DFT results

GaB₃N₃As (space group No. 160) by r2SCAN -> near-Fermi-level density of states (DOS, window half-width ≈ 0.2 eV) 0.059 states/eV per atom
ordered In₀.₅Ga₀.₅Sb₀.₇₅As₀.₂₅ (space group No. 156), biaxially strained by +1.5% in the (0001) plane by LDA -> near-Fermi-level density of states (DOS, window half-width ≈ 0.2 eV) 0.086 states/eV per atom, strain energy 4.287 meV/atom, average in-plane stress (σ_xx + σ_yy)/2 (tensile > 0) 1.529 GPa
Nb4Se3S (space group P-6m2) by r2SCAN (remark: doubtful: the average over energy may be far from the value at the Fermi level itself, and can even change the other way) -> near-Fermi-level density of states (DOS, window half-width ≈ 0.2 eV) 0.496 states/eV per atom
ordered Zr₀.₅Ti₀.₅Te₂ (space group No. 12), under uniaxial strain of +2.4% in the [100] direction, other dimensions fixed by r2SCAN+D3(BJ) -> near-Fermi-level density of states (DOS, window half-width ≈ 0.2 eV) 0.306 states/eV per atom, strain energy 1.818 meV/atom, axial stress under uniaxial loading (tensile positive) 0.763 GPa